Calculated properties

r2SCAN+rVV10 gives FeSbS [P2$_{1}$/c, #14] (remark: the crystal is unstable) a negative of the reaction energy for O$_{2}$ uptake of 6.36 eV per molecule.
r2SCAN predicts that SnMgP$_{2}$ [I$\bar{4}$2d, #122] has a negative of the reaction energy for O$_{2}$ uptake of 9.24 eV per molecule and a first-step O$_{2}$ uptake by mass of 3.9 %.
r2SCAN+rVV10 predicts that KAg2Te2 [P21/m] (remark: the crystal is unstable) has a negative of the reaction energy for O$_{2}$ uptake of 5.23 eV per molecule.